Crystal	Symmetry	Case	Functional	Result
Cu2HPS4	P1, No. 1	-	r2SCAN meta-GGA	ρ_calc 3.553 g cm⁻³; mean nearest-neighbor separation 1.928 Å; lattice constant a 5.050 Å; b-axis length 5.137 Å; c-axis lattice parameter 6.260 Å; Cu–neighbour distance averaged over the 4 closest atoms 2.292 Å
Y2Rh2Zn	Immm	(010) surface, 5.8 Å film	r2SCAN meta-GGA	surface energy 1.47 J m-2
LaNi3Si2	P63/mmc, No. 194	(10-10)-oriented surface, film thickness 6.8 Å	r2SCAN meta-GGA	WF 4.26 eV
V4Au2CN	P-3m1, No. 164	O replacing C, 1 out of 4	HSE06 hybrid DFT	ΔE_sub -1.48 eV
TaVCo	P4/nbm, No. 125	-	HSE06 hybrid DFT	cell volume per atom 13.8 Å³ per atom
SiBi3O7	P63, No. 173	neutral vacancy on the O sublattice (3-fold site), supercell size: 44 atoms	r2SCAN meta-GGA	mean outward NN displacement Δr around the defect 0.183 Å; maximum atomic displacement in the host lattice 0.271 Å
Mg2Pt6B	P4/mmm	neutral Mg vacancy, 36-atom cell	r2SCAN+rVV10	DOS within ~0.4 eV of EF 0.564 states/eV per atom
Sc4PdNi3	R-3m, No. 166	(10-10)-oriented surface, film thickness 5.2 Å	HSEsol	DOS within ~0.2 eV of EF 0.499 states/eV per atom